{"formula": "gaseous triplet CuHClI", "xc": "ωB97X-D3(BJ)", "remark": "a species has a lower, rearranged form; a species is a high-lying triplet, not what would really form", "electric dipole magnitude [D]": 1.61}
{"formula": "gaseous Ga(SiF3)F2", "xc": "ωB97X-D3(BJ)", "electric dipole magnitude [D]": 1.43}